Computed values

DFT-r2SCAN gives hcp iron (P6_3/mmc, no. 194) an absorption cross section per unit volume of a small sphere in water from 400 to 700 nm of 14 μm²/μm³ and an absorption cross section per unit volume of a small sphere in water from 700 to 1350 nm of 6.4 μm²/μm³.

DFT-r2SCAN predicts that La3PtCu3 (Imm2) has an absorption cross section per unit volume of a small sphere in water from 400 to 700 nm of 22 μm²/μm³ and an absorption cross section per unit volume of a small sphere in water from 700 to 1350 nm of 5.4 μm²/μm³.